Computed values

Within r²SCAN, ZrHfAl4O10 (Amm2, #38) is found to have a formation enthalpy of -3.46 eV per atom.
Bi_Ti in hafnium titanate (HfTiO4) (P2/c, #13) (doped with 16.7% bismuth) was studied in r²SCAN, where its cell spin magnetic moment equals 1 Bohr magnetons and its max. atomic spin moment ms equals 0.125 Bohr magnetons.
A neutral Ni vacancy in CoNiCu (P3m1) (27-atom cell, from the pure elements) was studied in GGA-PBE, where its ΔEf equals 1.59 eV.
Within GGA-PBE, auricupride (Cu3Au) (remark: doubtful) is found to have a mean Fermi velocity ⟨vF⟩ of 8.358 10⁵ m/s.
The (10-10) face of Sn2AuPd2Ag (P-3m1, #164) (film thickness 4.0 Å) was studied in SevenNet-0 (machine-learned potential), where its surface energy per unit area equals 0.69 J/m2.
Within HSE06@PBE, the (010) surface of In2Hf2O7 (C2/m) (13.5 Å film) is found to have a calculated band-gap energy of 4.27 eV.
Within GGA-PBE, Nb_Ti (site 1 of 3) in Ti3TaSi4 (Pmmm, #47) (1/12 substitution) is found to have a density of states N(E) averaged over approximately EF ± 0.4 eV of 0.606 states/eV per atom.
Within r²SCAN, Si2CGe (I-42d, #122) is found to have an average volume per atom of 14.9 A^3/atom.
Ga_i^{0} in CuAu-I ordered GaInAs2 (32-site supercell, all Δμ = 0 relative to the elemental phases) was studied in GGA-PBEsol, where its ΔEf equals 2.10 eV.
Within PBE+D3(BJ), In substituting for Tl in Tl (P63/mmc) (1 in 36) is found to have a density of states N(E) averaged over approximately EF ± 0.4 eV of 0.430 states/eV per atom.
The (110) face of Ru2TaSc (Fm-3m, #225) (film thickness 11.1 Å) was studied in GGA-PBEsol, where its workfunction equals 4.33 eV.
The (100) face of PtCoGeSi (P21, #4) (film thickness 14.4 Å) was studied in optB86b-vdW (remark: doubtful: it includes the strain energy of another functional's geometry), where its surface energy per unit area equals 1.02 J/m2.
Within PET-OMat-S (machine-learned potential), the (11-20) surface of CoCu3Al2 (R-3m) (3.9 Å film) is found to have a surface energy per unit area of 1.05 J/m2.
Within PBE+D3, a freestanding sheet of antimony(III) sulfide (Sb2S3) (R-3m, #166) (3L) is found to have an electron affinity (EA) of 4.95 eV.
A sheet of 4H-SnS2 (P63mc) (4 layers) was studied in PET-OMat-S+D3(BJ) (machine-learned potential), where its cleaving energy equals 0.33 J/m2.
Within HSE06, Ga4AlP2As3 (R3m) is found to have a calculated minimum direct band gap of 1.962 eV.
Within PBEsol+U, Ti_Sr^{0} (20-fold site) in Ti4LaSr2NaO12 (P-42m, #111) (40-atom simulation cell) is found to have a cell spin magnetic moment of 2 Bohr magnetons and a max. atomic spin moment ms of 0.663 Bohr magnetons.
Within rev-vdW-DF2, MnBi2P2I2 (R-3m) is found to have a formation enthalpy of -0.19 eV per atom.
V_Se^{0} in Zn2SeTe (P-4m2, #115) (32-atom simulation cell) was studied in GGA-PBEsol, where its average outward displacement of the defect's nearest neighbors equals 0.001 angstrom and its greatest distance moved by any host atom equals 0.747 angstrom.
CdMgS2 (P3m1, #156) was studied in r²SCAN (remark: doubtful: it includes the strain energy of another functional's geometry), where its formation enthalpy equals -1.22 eV per atom.
Pt2SSe3 (Pm) was studied in r²SCAN+D3(BJ), where its density of states N(E) averaged over approximately EF ± 0.2 eV equals 0.070 states/eV per atom.
A freestanding sheet of SnGeSSe (Pmc21, #26) (4L) was studied in rev-vdW-DF2 (remark: doubtful), where its cleaving energy equals 0.50 J/m2.
Within rev-vdW-DF2, W2NbS4Se2 (Cm, #8) is found to have a density of states N(E) averaged over approximately EF ± 0.2 eV of 0.344 states/eV per atom.
spinel CrTiCuS4 (Imma, #74) was studied in GGA-PBEsol, where its D_calc equals 4.124 g/cm3, its mean distance to the closest neighbouring atom equals 2.268 angstrom, its a equals 6.838 angstrom, its cell parameter along the b axis equals 7.041 angstrom, its c-axis lattice parameter equals 9.756 angstrom and its mean nearest-neighbour (NN) distance of titanium for a coordination number of 6 equals 2.413 angstrom. In experiments on CrTiCuS4 (spinel, Fd-3m), the density is 3.93 g/cm³ (X-ray density).
Within GGA-PBEsol, B_Si (4-fold site) in Si3Se2O4 (C2, #5) (1/9 substitution) is found to have a calculated largest energy gap near the Fermi level of 2.346 eV and a calculated energy gap between occupied and unoccupied states of 0.000 eV.
Within PBE+D3(BJ), the (11-20) face of GePbCSn (R3m, #160) (film thickness 8.1 Å) is found to have a calculated band-gap energy of 0.30 eV.
Within GGA-PBEsol, V_Ge^{0} (site 2 of 5) in SiGe (Cm, #8) (30-atom simulation cell) is found to have an average outward displacement of the defect's nearest neighbors of -0.605 angstrom and a greatest distance moved by any host atom of 2.253 angstrom.
The (11-20) face of manganese diboride (MnB2) (P6/mmm, #191) (film thickness 4.5 Å) was studied in GGA-PBE (remark: not the ground state), where its mean distance to the closest neighbouring atom equals 1.877 angstrom, its slab thickness between the outermost nuclei equals 3.057 angstrom and its shortest interatomic distance equals 1.685 angstrom.
The (110) surface of Ti2HfCN2 (I4/mmm) (6.6 Å film) was studied in GGA-PBE, where its calculated band-gap energy equals 0.00 eV.
The (110) surface of WMoSi4 (Cmme) (3.9 Å film) was studied in GGA-PBE, where its workfunction equals 4.92 eV.
Hf_Ti in beta-AuTi3 (doped with 16.7% hafnium) was studied in rSCAN, where its density of states N(E) averaged over approximately EF ± 0.4 eV equals 0.997 states/eV per atom.
The (100) face of PtTiSiGe (Pmn21, #31) (film thickness 5.4 Å) was studied in r²SCAN, where its workfunction equals 4.61 eV.